[HSE06 on r²SCAN geometries] low-density amorphous InGaZnO4 (5.53 g/cm³), In atom (bonded to 5 O; 3.82 Å from the defect) at an O vacancy (charge +2; the missing O was bonded to 2 In and 1 Ga; nearest metals In at 2.4 Å, In at 2.5 Å, Ga at 2.9 Å, Ga at 3.0 Å and Zn at 3.1 Å) (remark: such values missed their lab check, which had only other elements; a learned potential made the glass; the sign means little, as η is near 1): C_Q(¹¹⁵In) = -199 MHz